DFT results

[AM05] Ga₄P₃Sb [R3m] (remark: doubtful: it includes the strain energy of another functional's geometry): formation energy per atom = -0.28 eV per atom